DD-PBE0 on HSE06 geometries predicts that H at an interstitial site adjacent to an In-site vacancy (Hᵢ–V_In) in bixbyite In₂O₃ [Ia-3] (charge -1, spin 1/2, on the In site with 6 O at a mean 2.19 Å, about C1 symmetry, nucleus: In with 6 O at 2.13 to 2.26 Å, 4.77 Å from the atom with the most spin) (remark: this charge is never the stable one) has an e²Qq/h of ¹¹⁵In of -90.4 MHz and a Voronoi spin population of the atom of 0.001 electrons.